DFT results

Calculations on Sc₄NiCu₃(110) [P4/mmm] (6.7 Å thick) with PBEsol yield a density of states within about 0.2 eV of the Fermi level of 0.899 states/eV per atom.
With PBEsol, we obtain for NaH(001) [Fm3̄m] (7.2 Å thick) an ionization energy of 4.11 eV.
Calculations on HfZrAg [P4/nmm] with BEEF-vdW yield a density of states within about 0.4 eV of the Fermi level of 0.942 states/eV per atom.
With HISS+SOC, we obtain for BaZn₂AlGe(100) [I4mm] (11.1 Å thick) (remark: doubtful: it includes the strain energy of another functional's geometry) a surface energy of 0.81 J/m².
With AM05, we obtain for Ta6FeIr [Pm-3] a computed band gap of 0.00 eV.
Calculations on the (010) surface of ScTi2N3 [Immm] (4.3 Å film) with PBEsol yield a work function of 2.37 eV.
Calculations on Ta₂Au [Fmmm] with HSE06 yield a density of states within about 0.2 eV of the Fermi level of 0.501 states/eV per atom and a mean Fermi velocity of 6.149 10⁵ m/s.
Calculations on a neutral Se vacancy (VSe) in NaHSe [Ama2] (supercell size: 24 atoms, reference: pure elements) with r2SCAN+D3(BJ) (remark: doubtful: it includes the strain energy of another functional's geometry) yield a formation energy of 2.31 eV.
Calculations on Co₄Ni₃ [P6₃/m] with PBEsol yield a volume of 10.4 Å³ per atom.
With MACE-MPA-0 (machine-learned potential), we obtain for As at the Si position (AsSi) in SrPt₂CuSi₂ [P3̄m1] (on 1 of 8 sublattice sites) a substitution energy of 0.38 eV.
With PBEsol, we obtain for a neutral F vacancy (VF) in Rb₂NaRuF₆ [Fm3̄m] (30 atoms per supercell) a mean outward shift of the defect site's first shell of neighbours of -0.015 Å and a largest shift of a host atom of 0.125 Å.
Calculations on FeCo₄ [P3̄m1] with BEEF-vdW (remark: doubtful: it includes the strain energy of another functional's geometry) yield a formation energy of 0.06 eV per atom.
With r2SCAN, we obtain for HfNb₃C₂N₂ [Cm] a volume of 11.2 Å³ per atom.
With PBEsol, we obtain for a (111) film of V (about 8 Å thick, with Ti for the outermost V) a magnetic moment of 0.17 μB per atom.
With HSE06, we obtain for LaRhAsF(101) [P4/nmm] (3.6 Å thick) a computed smallest direct gap of 0.934 eV.
Calculations on Cr₂ZrS₄(001) [C2/m] (10.8 Å thick) with r2SCAN (remark: doubtful: it includes the strain energy of another functional's geometry) yield a surface energy of 0.37 J/m².